Relaxed structures from a DFT study of Cr on Si's site at the perfect screw dislocation in Si (Fd-3m)

They can include metastable forms and reference structures, such as a clean host or a free molecule. Learned potentials proposed many of the starting structures, and made any amorphous part.

The defect in the dipole's cell (CrSi575, net moment 4 μB), relaxed in r2SCAN:
576
Lattice="20.3435 -18.8596 1.9249 19.8426 18.8596 -1.9245 0 0 15.3992" pbc="T T T"
Si 28.891 9.814 -0.944
Si 13.277 8.974 -0.694
Si 26.658 9.07 -0.717
Si 13.276 6.615 -0.631
Si 15.498 9.774 -0.551
Si 24.408 13.006 -0.564
Si 17.763 5.876 -0.461
Si 24.44 5.925 -0.523
Si 19.971 9.038 -0.487
Si 22.193 9.842 -0.527
Si 15.492 12.132 -0.511
Si 22.184 12.201 -0.474
Si 19.982 6.681 -0.447
Si 17.711 12.933 -0.435
Si 17.794 3.521 -0.323
Si 17.679 15.288 -0.294
Si 19.895 16.103 -0.278
Si 15.736 0.363 -0.034
Si 39.035 0.376 0.035
Si 19.842 18.455 -0.027
Si 5.593 0.437 0.085
Si 28.797 0.501 0.296
Si 13.506 -2.812 0.356
Si 26.808 -2.721 0.441
Si 5.486 2.782 0.358
Si 34.524 3.465 0.406
Si 32.308 2.637 0.533
Si 11.32 -3.702 0.644
Si 7.718 3.507 0.604
Si 11.307 -6.021 0.722
Si 7.71 5.882 0.695
Si 29.11 -6.727 0.793
Si 30.019 6.665 0.863
Si 30.023 9.026 0.932
Si 9.924 6.653 1.04
Si 9.922 9.017 0.953
Si 9.054 -6.686 1.051
Si 31.33 -5.992 1.138
Si 31.128 -3.674 1.197
Si 27.774 5.982 1.19
Si 12.151 9.778 1.187
Si 12.204 2.678 1.343
Si 27.771 3.654 1.275
Si 14.408 5.848 1.34
Si 25.546 9.848 1.252
Si 25.543 12.212 1.311
Si 6.758 -2.667 1.384
Si 16.631 6.647 1.438
Si 23.326 6.705 1.413
Si 16.622 9.004 1.391
Si 23.318 9.062 1.381
Si 18.843 9.806 1.437
Si 14.367 12.919 1.399
Si 4.538 -3.49 1.51
Si 25.575 2.785 1.533
Si 14.425 3.488 1.486
Si 21.106 5.902 1.485
Si 18.831 12.162 1.484
Si 21.05 12.966 1.474
Si 33.391 -2.835 1.626
Si 10.284 -0.55 1.601
Si 18.919 2.735 1.635
Si 21.132 3.545 1.615
Si 21.017 15.32 1.616
Si 25.513 0.428 1.842
Si 33.392 -0.48 1.884
Si 16.785 -0.432 1.949
Si 23.348 -0.388 1.908
Si 2.191 0.415 1.916
Si 12.404 0.354 1.878
Si 18.992 0.384 1.899
Si 6.673 -0.342 2.031
Si 35.644 0.336 1.954
Si 19.15 -16.129 2.195
Si 21.363 -15.313 2.208
Si 21.296 -3.541 2.193
Si 16.836 -2.785 2.177
Si 23.515 -2.731 2.229
Si 21.345 -12.957 2.334
Si 19.092 -6.702 2.329
Si 21.312 -5.895 2.333
Si 14.623 -3.589 2.286
Si 28.106 -3.501 2.326
Si 35.641 2.691 2.286
Si 4.363 3.577 2.284
Si 16.881 -12.223 2.379
Si 23.564 -12.153 2.403
Si 16.877 -9.864 2.425
Si 23.565 -9.796 2.428
Si 19.099 -9.059 2.377
Si 14.633 -5.944 2.417
Si 14.658 -13.03 2.476
Si 25.79 -6.635 2.477
Si 10.153 -2.774 2.511
Si 12.415 -9.091 2.629
Si 25.785 -8.988 2.557
Si 12.417 -6.743 2.633
Si 28.02 -5.847 2.641
Si 31.167 3.468 2.579
Si 8.813 2.866 2.65
Si 31.155 5.838 2.712
Si 28.859 0.458 2.865
Si 8.708 0.56 2.93
Si 28.894 9.826 2.91
Si 7.933 -5.868 3.043
Si 11.058 5.851 3.032
Si 32.489 -6.724 3.104
Cr 30.245 -2.394 3.093
Si 28.938 2.799 3.102
Si 7.944 -3.499 3.159
Si 11.061 3.484 3.176
Si 13.281 6.641 3.223
Si 26.669 6.706 3.168
Si 13.272 9.005 3.155
Si 26.665 9.066 3.154
Si 24.445 5.925 3.334
Si 15.499 9.786 3.299
Si 22.19 9.836 3.32
Si 15.488 12.143 3.336
Si 24.404 12.997 3.274
Si 17.757 5.869 3.385
Si 19.977 6.676 3.398
Si 19.968 9.033 3.359
Si 22.182 12.194 3.372
Si 17.708 12.942 3.416
Si 34.671 -3.584 3.478
Si 3.385 -2.72 3.491
Si 15.565 2.698 3.468
Si 17.782 3.512 3.521
Si 24.466 3.569 3.457
Si 36.895 -2.785 3.565
Si 22.254 2.763 3.56
Si 17.676 15.299 3.554
Si 19.891 16.107 3.575
Si 26.787 -0.361 3.701
Si 3.238 -0.379 3.829
Si 20.111 -0.404 3.85
Si 36.859 -0.431 3.812
Si 15.607 0.356 3.822
Si 22.304 0.411 3.822
Si 19.826 18.457 3.843
Si 13.381 -0.46 3.925
Si 5.404 0.436 3.902
Si 39.07 0.383 3.851
Si 32.475 0.389 3.953
Si 22.495 -16.094 4.105
Si 17.961 -3.57 4.115
Si 20.175 -2.756 4.087
Si 18.02 -15.356 4.151
Si 17.977 -5.925 4.248
Si 24.735 -3.493 4.181
Si 13.49 -2.804 4.204
Si 27.011 -2.689 4.24
Si 5.474 2.796 4.208
Si 18.004 -12.995 4.283
Si 24.694 -12.927 4.329
Si 20.226 -12.184 4.267
Si 20.224 -9.824 4.303
Si 22.448 -9.018 4.338
Si 15.758 -6.727 4.329
Si 22.45 -6.657 4.279
Si 34.534 3.508 4.274
Si 13.541 -12.245 4.447
Si 15.759 -9.084 4.365
Si 24.679 -5.851 4.365
Si 32.317 2.715 4.432
Si 26.917 -12.138 4.496
Si 13.54 -9.891 4.506
Si 26.923 -9.778 4.5
Si 11.257 -3.527 4.458
Si 30.385 -0.427 4.504
Si 7.659 3.689 4.488
Si 29.165 -6.629 4.641
Si 11.265 -5.902 4.557
Si 7.673 6.01 4.557
Si 29.15 -9.001 4.737
Si 30.024 6.645 4.703
Si 9.93 9.047 4.793
Si 30.021 9.01 4.774
Si 9.049 -6.67 4.909
Si 9.923 6.683 4.878
Si 31.387 -5.85 4.964
Si 31.439 -3.472 5.008
Si 27.813 5.864 5.04
Si 12.149 9.824 5.037
Si 27.832 3.482 5.139
Si 25.531 9.868 5.096
Si 6.767 -2.698 5.203
Si 12.214 2.647 5.22
Si 14.408 5.834 5.184
Si 16.622 9.002 5.237
Si 23.312 9.064 5.231
Si 25.527 12.223 5.163
Si 4.544 -3.505 5.346
Si 14.433 3.47 5.339
Si 21.099 5.904 5.332
Si 16.63 6.642 5.287
Si 23.318 6.706 5.26
Si 18.845 9.805 5.284
Si 18.836 12.163 5.329
Si 14.373 12.931 5.256
Si 21.057 12.97 5.322
Si 33.632 -2.776 5.444
Si 25.596 2.771 5.379
Si 8.688 0.532 5.45
Si 18.911 2.736 5.479
Si 21.124 3.548 5.459
Si 21.029 15.327 5.462
Si 6.57 -0.373 5.735
Si 16.782 -0.435 5.748
Si 23.483 -0.379 5.747
Si 18.972 0.383 5.72
Si 25.711 0.426 5.653
Si 33.682 -0.421 5.758
Si 2.191 0.413 5.813
Si 35.842 0.385 5.805
Si 12.3 0.322 5.871
Si 19.164 -16.125 6.036
Si 21.329 -3.53 6.029
Si 16.829 -2.786 6.014
Si 21.377 -15.315 6.051
Si 14.617 -3.595 6.128
Si 23.564 -2.724 6.057
Si 35.689 2.723 6.129
Si 4.358 3.573 6.139
Si 21.357 -12.957 6.18
Si 16.892 -12.203 6.232
Si 19.107 -9.046 6.227
Si 19.102 -6.69 6.18
Si 21.324 -5.885 6.181
Si 14.671 -13 6.338
Si 23.577 -12.152 6.251
Si 16.885 -9.848 6.276
Si 23.574 -9.795 6.277
Si 25.804 -6.643 6.332
Si 14.632 -5.95 6.257
Si 12.408 -9.091 6.45
Si 25.801 -9.007 6.403
Si 12.408 -6.734 6.433
Si 28.069 -3.479 6.352
Si 8.821 2.756 6.354
Si 28.03 -5.847 6.509
Si 10.159 -2.884 6.504
Si 31.133 3.489 6.472
Si 31.141 5.857 6.576
Si 10.265 -0.578 6.778
Si 28.891 9.812 6.752
Si 32.481 -6.664 6.949
Si 7.914 -5.864 6.9
Si 30.309 -2.851 6.941
Si 30.394 -0.525 6.902
Si 11.041 5.852 6.868
Si 7.91 -3.499 7.038
Si 11.029 3.482 6.993
Si 26.659 6.716 6.964
Si 13.275 8.985 6.982
Si 26.658 9.066 6.972
Si 28.923 2.765 7.11
Si 13.275 6.624 7.056
Si 15.498 9.777 7.146
Si 24.406 13.005 7.135
Si 17.763 5.877 7.237
Si 24.443 5.919 7.171
Si 19.97 9.039 7.212
Si 22.192 9.843 7.172
Si 15.494 12.134 7.181
Si 22.181 12.202 7.226
Si 34.731 -3.577 7.349
Si 3.406 -2.723 7.333
Si 15.583 2.704 7.324
Si 24.461 3.563 7.295
Si 19.982 6.682 7.251
Si 17.714 12.935 7.264
Si 36.932 -2.775 7.442
Si 22.247 2.761 7.396
Si 17.793 3.522 7.374
Si 17.705 15.289 7.413
Si 19.912 16.103 7.428
Si 22.295 0.407 7.62
Si 13.57 -0.454 7.742
Si 3.367 -0.379 7.687
Si 20.088 -0.405 7.671
Si 26.678 -0.369 7.71
Si 36.883 -0.425 7.712
Si 15.736 0.362 7.662
Si 32.451 0.357 7.664
Si 39.069 0.39 7.728
Si 19.852 18.455 7.674
Si 5.592 0.437 7.783
Si 20.176 -2.756 7.918
Si 22.489 -16.093 7.965
Si 18.053 -15.328 7.997
Si 17.958 -3.564 7.953
Si 18.023 -12.975 8.13
Si 20.24 -12.174 8.112
Si 20.23 -9.819 8.15
Si 22.446 -6.661 8.129
Si 17.971 -5.919 8.094
Si 24.664 -3.503 8.057
Si 13.503 -2.813 8.052
Si 28.764 0.575 8.099
Si 5.485 2.782 8.056
Si 34.541 3.49 8.113
Si 24.692 -12.93 8.188
Si 15.756 -9.078 8.216
Si 22.451 -9.017 8.186
Si 15.75 -6.722 8.179
Si 24.669 -5.86 8.213
Si 26.887 -2.697 8.181
Si 13.531 -12.224 8.302
Si 11.317 -3.703 8.341
Si 32.325 2.678 8.256
Si 7.717 3.505 8.301
Si 26.907 -12.128 8.393
Si 13.527 -9.861 8.355
Si 26.912 -9.777 8.379
Si 11.306 -6.022 8.419
Si 7.71 5.88 8.391
Si 29.15 -6.664 8.506
Si 29.146 -9.028 8.595
Si 30.017 6.676 8.563
Si 9.924 9.012 8.648
Si 30.023 9.034 8.631
Si 9.053 -6.688 8.748
Si 9.924 6.649 8.735
Si 31.365 -5.897 8.868
Si 27.764 6.014 8.886
Si 12.16 9.753 8.876
Si 25.547 9.844 8.947
Si 31.365 -3.528 8.976
Si 12.203 2.677 9.039
Si 27.753 3.698 8.969
Si 14.407 5.847 9.029
Si 25.542 12.21 9.008
Si 6.753 -2.669 9.085
Si 16.63 6.647 9.136
Si 23.327 6.703 9.107
Si 16.619 9.005 9.09
Si 23.318 9.061 9.078
Si 18.841 9.806 9.137
Si 14.374 12.909 9.102
Si 4.532 -3.491 9.212
Si 25.571 2.795 9.233
Si 14.424 3.488 9.18
Si 21.106 5.9 9.181
Si 18.826 12.162 9.187
Si 21.046 12.965 9.177
Si 33.589 -2.798 9.269
Si 10.283 -0.552 9.3
Si 18.919 2.734 9.331
Si 21.132 3.543 9.309
Si 21.011 15.318 9.331
Si 25.497 0.435 9.536
Si 33.513 -0.454 9.581
Si 16.784 -0.431 9.645
Si 23.334 -0.381 9.607
Si 2.197 0.413 9.618
Si 12.404 0.353 9.575
Si 18.992 0.383 9.592
Si 35.725 0.365 9.65
Si 6.668 -0.344 9.731
Si 19.165 -16.118 9.893
Si 21.374 -15.305 9.907
Si 21.282 -3.541 9.882
Si 16.838 -2.784 9.867
Si 23.491 -2.725 9.914
Si 21.352 -12.95 10.032
Si 19.092 -6.699 10.026
Si 21.31 -5.894 10.028
Si 14.624 -3.588 9.98
Si 35.665 2.71 9.986
Si 4.362 3.57 9.983
Si 16.891 -12.211 10.079
Si 23.57 -12.149 10.101
Si 16.881 -9.855 10.124
Si 23.569 -9.791 10.128
Si 19.102 -9.054 10.075
Si 14.634 -5.943 10.115
Si 14.668 -13.011 10.178
Si 25.791 -6.628 10.186
Si 28.043 -3.491 10.229
Si 10.152 -2.775 10.21
Si 12.416 -9.087 10.328
Si 25.788 -8.984 10.259
Si 12.418 -6.739 10.331
Si 8.811 2.862 10.349
Si 31.157 3.495 10.29
Si 28.026 -5.86 10.367
Si 31.154 5.857 10.415
Si 8.706 0.556 10.629
Si 28.778 0.589 10.572
Si 28.893 9.83 10.611
Si 7.932 -5.87 10.741
Si 11.057 5.841 10.728
Si 32.508 -6.76 10.785
Si 28.906 2.892 10.82
Si 13.277 8.98 10.848
Si 7.943 -3.5 10.858
Si 30.242 -2.761 10.895
Si 11.06 3.476 10.873
Si 13.283 6.622 10.919
Si 26.662 6.72 10.872
Si 26.662 9.076 10.856
Si 24.44 5.931 11.034
Si 15.496 9.779 11.003
Si 22.191 9.834 11.019
Si 15.481 12.138 11.044
Si 24.405 12.993 10.974
Si 17.756 5.868 11.084
Si 19.978 6.674 11.097
Si 19.968 9.031 11.059
Si 22.182 12.191 11.072
Si 17.701 12.938 11.124
Si 34.708 -3.597 11.181
Si 3.381 -2.724 11.2
Si 15.564 2.701 11.166
Si 17.783 3.511 11.219
Si 24.458 3.577 11.156
Si 36.918 -2.788 11.277
Si 22.248 2.767 11.259
Si 17.649 15.293 11.283
Si 19.872 16.102 11.293
Si 26.746 -0.334 11.421
Si 3.234 -0.384 11.535
Si 20.102 -0.402 11.549
Si 36.884 -0.434 11.52
Si 15.607 0.357 11.52
Si 22.292 0.417 11.522
Si 13.382 -0.459 11.624
Si 5.4 0.43 11.605
Si 32.499 0.361 11.6
Si 39.086 0.382 11.558
Si 19.818 18.452 11.558
Si 22.496 -16.097 11.806
Si 17.95 -3.569 11.81
Si 20.158 -2.755 11.777
Si 30.376 -0.549 11.844
Si 18.038 -15.342 11.852
Si 17.974 -5.924 11.946
Si 24.622 -3.494 11.898
Si 13.494 -2.804 11.901
Si 5.469 2.788 11.91
Si 18.012 -12.986 11.983
Si 24.687 -12.937 12.029
Si 20.231 -12.181 11.967
Si 20.222 -9.824 12.002
Si 22.443 -9.021 12.037
Si 15.757 -6.725 12.028
Si 22.435 -6.663 11.979
Si 26.835 -2.672 11.996
Si 34.523 3.49 11.97
Si 13.543 -12.236 12.148
Si 15.76 -9.081 12.065
Si 24.655 -5.856 12.065
Si 32.301 2.685 12.119
Si 26.909 -12.157 12.194
Si 13.541 -9.884 12.207
Si 26.908 -9.803 12.199
Si 11.26 -3.526 12.156
Si 7.655 3.677 12.188
Si 11.266 -5.9 12.257
Si 7.666 5.994 12.258
Si 29.136 -9.053 12.442
Si 29.137 -6.696 12.354
Si 30.02 6.656 12.406
Si 9.923 9.007 12.496
Si 30.021 9.019 12.476
Si 9.05 -6.667 12.608
Si 9.919 6.653 12.579
Si 31.388 -6.033 12.686
Si 31.4 -3.715 12.734
Si 12.153 9.749 12.746
Si 27.804 5.893 12.754
Si 25.531 9.869 12.801
Si 6.769 -2.7 12.904
Si 12.214 2.647 12.92
Si 27.813 3.521 12.86
Si 14.408 5.832 12.889
Si 16.623 8.998 12.94
Si 23.312 9.064 12.932
Si 25.529 12.223 12.865
Si 4.547 -3.509 13.049
Si 14.434 3.469 13.04
Si 21.098 5.905 13.033
Si 16.631 6.639 12.988
Si 23.316 6.707 12.963
Si 18.846 9.802 12.985
Si 18.835 12.16 13.032
Si 14.351 12.912 12.969
Si 21.057 12.968 13.022
Si 33.571 -2.819 13.104
Si 25.582 2.789 13.085
Si 8.688 0.529 13.151
Si 18.91 2.736 13.18
Si 21.122 3.55 13.161
Si 21.028 15.324 13.166
Si 33.653 -0.461 13.431
Si 6.57 -0.376 13.437
Si 16.78 -0.433 13.45
Si 18.97 0.384 13.423
Si 25.683 0.446 13.367
Si 23.459 -0.372 13.453
Si 2.185 0.406 13.521
Si 35.818 0.356 13.497
Si 12.302 0.321 13.571
Si 19.167 -16.127 13.738
Si 21.275 -3.534 13.734
Si 16.829 -2.784 13.716
Si 21.378 -15.319 13.753
Si 14.618 -3.593 13.829
Si 23.483 -2.719 13.766
Si 35.675 2.698 13.825
Si 4.352 3.563 13.84
Si 21.353 -12.963 13.88
Si 16.886 -12.212 13.932
Si 19.1 -9.053 13.928
Si 19.091 -6.696 13.881
Si 21.309 -5.89 13.881
Si 14.664 -13.013 14.036
Si 23.571 -12.163 13.951
Si 16.879 -9.855 13.976
Si 23.561 -9.807 13.976
Si 25.774 -6.668 14.025
Si 14.633 -5.948 13.958
Si 27.968 -3.515 14.012
Si 25.786 -9.029 14.101
Si 12.409 -6.73 14.134
Si 8.821 2.752 14.057
Si 12.409 -9.087 14.151
Si 27.995 -5.883 14.203
Si 10.164 -2.884 14.204
Si 31.126 3.479 14.159
Si 31.137 5.849 14.27
Si 30.358 -0.61 14.359
Si 30.21 -2.926 14.548
Si 10.267 -0.579 14.478
Si 7.916 -5.864 14.601
Si 11.041 5.845 14.575
Si 32.491 -6.766 14.662
Si 7.915 -3.499 14.738
Si 11.03 3.477 14.697
Si 26.657 6.72 14.682
Si 28.923 2.74 14.797
Si 3.405 -2.724 15.035
Si 15.582 2.706 15.028
Si 24.456 3.57 15.005
Si 34.6 -3.597 15.074
Si 22.243 2.765 15.102
Si 36.843 -2.791 15.161
Si 32.377 0.304 15.3
Si 22.29 0.411 15.331
Si 13.571 -0.453 15.444
Si 3.367 -0.381 15.39
Si 20.083 -0.404 15.377
Si 26.667 -0.38 15.403
Si 36.835 -0.441 15.424
Si 20.163 -2.755 15.635
Si 22.483 -16.1 15.669
Si 18.041 -15.343 15.696
Si 17.949 -3.565 15.663
Si 24.603 -3.523 15.732
Si 18.013 -12.989 15.83
Si 20.231 -12.185 15.813
Si 22.43 -6.673 15.828
Si 17.968 -5.921 15.798
Si 24.682 -12.943 15.889
Si 20.221 -9.83 15.85
Si 15.754 -9.082 15.917
Si 22.441 -9.028 15.886
Si 15.748 -6.725 15.88
Si 24.65 -5.875 15.909
Si 13.527 -12.231 16
Si 26.896 -12.148 16.093
Si 13.525 -9.866 16.055
Si 26.893 -9.804 16.076
Si 29.126 -9.075 16.291
